## α-quartz SiO2 [P3221], Sc on Si's site, charge 0, spin 1/2, about C1 symmetry, nucleus: Si with 4 O at 1.60 to 1.63 Å, 4.17 Å from the atom with the most spin
r2SCAN on HSE06 geometries results
remark: HSE06, which gave the structure, may spread the hole too far; the isotropic part lacks core polarization
isotropic ²⁹Si hyperfine coupling a: 1.13 MHz
axial ²⁹Si hyperfine coupling b (A∥ = a + 2b): -0.14 MHz

## beta-Si3N4 [P63/m], C on Si's site, charge -1, spin 1/2, about C1 symmetry, nucleus: Si with 4 N at 1.72 to 1.75 Å, 2.72 Å from the atom with the most spin
PBEsol on HSE06 geometries results
remark: this charge is never the stable one; the isotropic part lacks core polarization
isotropic ²⁹Si hyperfine coupling a: -46.3 MHz
axial ²⁹Si hyperfine coupling b (A∥ = a + 2b): -2.10 MHz

## silicon, Ge_Si-Zn_Si pair, charge 0, spin 1, about Cs symmetry, nucleus: Si with 4 Si at 2.36 to 2.37 Å, 6.68 Å from the atom with the most spin, mean of 2 alike
HSE06 results
remark: the ground state is unsure; the isotropic part lacks core polarization
isotropic ²⁹Si hyperfine coupling a: -5.64 MHz
axial ²⁹Si hyperfine coupling b (A∥ = a + 2b): -2.36 MHz

## 4H-silicon carbide, N_i-N_i pair, 4H polytype, charge -1, spin 1/2, about C1 symmetry, nucleus: Si with 4 C at 1.85 to 1.90 Å, 2.52 Å from the atom with the most spin
PBEsol on HSE06 geometries results
remark: this charge is never the stable one; the isotropic part lacks core polarization
isotropic ²⁹Si hyperfine coupling a: -127 MHz
axial ²⁹Si hyperfine coupling b (A∥ = a + 2b): -11.2 MHz

## Si2N2O [Cmc21], Ti on Si's site, charge -2, spin 1, about C1 symmetry, nucleus: Si with 1 O at 1.64 Å and 3 N at 1.65 to 1.75 Å, 3.07 Å from the atom with the most spin
DD-PBE0 on HSE06 geometries results
remark: this charge is never the stable one; the ground state is unsure; the isotropic part lacks core polarization
isotropic ²⁹Si hyperfine coupling a: -22.1 MHz
axial ²⁹Si hyperfine coupling b (A∥ = a + 2b): -0.82 MHz